{"compound": "4H-SiC (P63mc) doped with tin to 1.3×10²¹ cm⁻³ (2.78% of the carbon sites)", "system": "periodically repeated neutral dopants, h site coordinated by 4 Si, r2SCAN lattice constants of the pristine host, site symmetry 3m, no SOC", "method": "r2SCAN", "remark": "not checked against measurements; another form is close in energy, and other methods may prefer it; the valence band edge is ill-defined", "doping-induced shift of the lowest VBM-derived level [eV]": -0.215, "Bloch spectral weight of the lowest level of the split VBM [%]": 76, "change in energy with doping of the next-to-lowest level arising from valence band edge splitting [eV]": 1.353, "spectral weight carried by the second-lowest component of the split valence band maximum [%]": 18}